Computed values

ordered Ba<sub>0.5</sub>Sr<sub>0.5</sub>Hf<sub>0.5</sub>Ti<sub>0.5</sub>O<sub>3</sub> (No. 216) by DFT-PBE => bulk elastic modulus 163 GPa
Al<sub>4</sub>AsP<sub>3</sub>O<sub>16</sub> (No. 82) by MACE-MPA-0+D3(BJ) (machine-learned potential) => bulk elastic modulus 19 GPa
Gd-Co-Ni compound GdCo<sub>3</sub>Ni<sub>2</sub> (No. 65) by MACE-MPA-0 (machine-learned potential) (remark: not the ground state) => bulk elastic modulus 156 GPa
Y<sub>4</sub>O<sub>4</sub>TeSe (No. 65) by DFT-PBE => bulk elastic modulus 81 GPa
Ta<sub>3</sub>GeSi<sub>5</sub> (No. 5) by PET-OMat-S (machine-learned potential) => bulk elastic modulus 175 GPa
MnFe2Ni3 (P2/m) by MEAM (force field) => bulk elastic modulus 172 GPa
ordered GaAl<sub>0.5</sub>In<sub>0.5</sub>O<sub>3</sub> (No. 146) by MACE-MPA-0 (machine-learned potential) => bulk elastic modulus 186 GPa
ordered In<sub>0.5</sub>Al<sub>1.5</sub>O<sub>3</sub> (No. 146) by SevenNet-l3i5 (machine-learned potential) => bulk elastic modulus 201 GPa
ordered W<sub>0.5</sub>Mo<sub>0.5</sub>TeO<sub>6</sub> (No. 123) by MACE-MPA-0 (machine-learned potential) => bulk elastic modulus 173 GPa
ordered Mg<sub>0.75</sub>Cd<sub>0.25</sub>H<sub>2</sub> (No. 65) by SevenNet-0 (machine-learned potential) => bulk elastic modulus 43 GPa
yttrium bismuth antimonide (Y<sub>4</sub>Bi<sub>3</sub>Sb) (No. 221) by DFT-r2SCAN => bulk elastic modulus 60 GPa
In5Al2P6As (Imm2) by PET-OMat-S (machine-learned potential) => bulk elastic modulus 62 GPa
Sn<sub>3</sub>S<sub>4</sub>Se<sub>2</sub> (No. 12) by PET-MAD-S 1.6+D3(BJ) (machine-learned potential) => bulk elastic modulus 37 GPa
HfNbN2 (P-6m2) by DFT-PBE => bulk elastic modulus 286 GPa
tin silicide (SnSi<sub>5</sub>) (No. 119) by PET-MAD-S 1.6 (machine-learned potential) => bulk elastic modulus 77 GPa
scandium indium gallium oxide (ScInGa<sub>2</sub>O<sub>6</sub>) (No. 146) by MACE-MPA-0+D3(BJ) (machine-learned potential) => bulk elastic modulus 169 GPa